First-principles data

| crystal | system | functional | Bader charge of the reacting W atom at the transition state [e] | Bader charge of the reacting Si atom at the transition state [e] | Bader charge of the reacting C atom at the transition state [e] |
|---|---|---|---|---|---|
| bare (110) face of tungsten | reaction SiMe2(C2H4CF3)(NMe2) → SiC6H13NF3* + CH3* (SiMe2(C2H4CF3)(NMe2) = (dimethylamino)dimethyl(3,3,3-trifluoropropyl)silane), 1.13 nm² supercell | r2SCAN+rVV10 | 0.08 | 2.53 | -0.76 |